Al vacancy with added H near the amorphous Al2O3/amorphous InGaZnO4 interface, 1.8 Å into the amorphous Al2O3 from interface 1 by TASK (remark: one site in one model; a metastable level in HSE06; the glass itself may hold the carrier; the passivant doesn't stay bonded at the defect; its depth differs with its charge; the same calculation in HSE06 missed its lab check) => (0/-1) charge transition level above the a-InGaZnO4 VBM 0.32 eV
an O vacancy with 2 N in place of 2 O beside it near the interface of amorphous SiO2 on amorphous InGaZnO4, 0.3 Å into the amorphous SiO2 from interface 1 by HSE06 (remark: one site in one model; one charge is only metastable; the defect moves or rebonds away from this site; includes a wider rearrangement of the stack; this method missed its lab check) => (0/-1) charge transition level above the a-InGaZnO4 VBM 4.96 eV, (0/-2) charge transition level above the a-InGaZnO4 VBM 3.76 eV